{"formula": "Ga2Al2Sb3P", "sg": "P3m1, No. 156", "xc": "DFT-PBEsol", "remark": "doubtful: the cell and its end members may not have kept one structure", "mixing enthalpy with respect to P3m1 GaAlP2 and P3m1 GaAlSb2 [meV atom⁻¹]": 44.61}
{"formula": "GaAlSbP", "sg": "P3m1, No. 156", "xc": "DFT-PBEsol", "remark": "doubtful: the cell and its end members may not have kept one structure", "mixing enthalpy with respect to P3m1 GaAlP2 and P3m1 GaAlSb2 [meV atom⁻¹]": 119.0}